Mg$_{2}$CdZnTe$_{4}$ (Cm), Sb$_{Te}$ defect (next to 2 Cd, 1 Mg and 1 Zn), substitution level 1/16
functional: DD-RSH-CAM
remark: doubtful
total magnetization of the cell: 0.500 μ_B
maximum atom-resolved spin moment: 0.213 μ_B

LaTaO4 (Cmc21), Co substituting for Ta, 1 in 4
functional: PBEsol+SOC
total magnetization of the cell: 1.996 μ_B
maximum atom-resolved spin moment: 1.195 μ_B
maximum absolute m$_{orb}$ over all atomic sites: 0.042 μ_B

W$_{2}$SeTe$_{3}$ (P$\bar{3}$m1), neutral W$_{Te}$ defect (site 1 of 3), calculated in a cell of 48 atoms
functional: PBEsol
remark: doubtful
total magnetization of the cell: 0.000 μ_B
maximum atom-resolved spin moment: 0.000 μ_B

Pd2Au3Cu (C2/m), Co substituting for Pd (site 1 of 3), 1 in 12
functional: vdW-DF-cx
remark: doubtful
total magnetization of the cell: 2.459 μ_B
maximum atom-resolved spin moment: 1.992 μ_B

beta-InSe, Fe$_{In}$ defect, substitution level 1/16
functional: r2SCAN+rVV10
total magnetization of the cell: 5 μ_B
maximum atom-resolved spin moment: 3.657 μ_B

NaLi2H3N2 (Pm), C substituting for N (4-fold site), 1 in 8
functional: LDA
total magnetization of the cell: 1 μ_B
maximum atom-resolved spin moment: 0.218 μ_B

zinc-blende BeS, Sb$_{Be}$ defect, substitution level 1/16
functional: PBEsol+D3
remark: doubtful: the moment doesn't fit the electron count, so bands are partly filled on this k-mesh
total magnetization of the cell: 0.778 μ_B
maximum atom-resolved spin moment: 0.131 μ_B

Ga$_{4}$Al$_{4}$Te$_{3}$Se$_{5}$ (P3m1), Cl$_{Se}$ defect (site 2 of 5), substitution level 1/20
functional: r2SCAN+D3(BJ)
remark: doubtful: the moment doesn't fit the electron count, so bands are partly filled on this k-mesh
total magnetization of the cell: 0.778 μ_B
maximum atom-resolved spin moment: 0.053 μ_B

stannite Cu$_{2}$CdGeSe$_{4}$ (I$\bar{4}$2m), Mo$_{Ge}$ defect, substitution level 1/5
functional: LDA
total magnetization of the cell: 1.926 μ_B
maximum atom-resolved spin moment: 1.378 μ_B

MnBiNbO5 (P1), Sb substituting for Bi, 1 in 4
functional: r2SCAN+rVV10
total magnetization of the cell: 0.000 μ_B
maximum atom-resolved spin moment: 4.299 μ_B

Co7Ge3Si (P3m1), Ni substituting for Co (next to 6 Co, 2 Ge and 3 Si), 1 in 21
functional: PBEsol
remark: doubtful
total magnetization of the cell: 7.71 μ_B

InAl$_{3}$P$_{4}$ (R3m), Ti$_{In}$ defect, substitution level 1/4
functional: PBEsol
total magnetization of the cell: 1 μ_B
maximum atom-resolved spin moment: 0.604 μ_B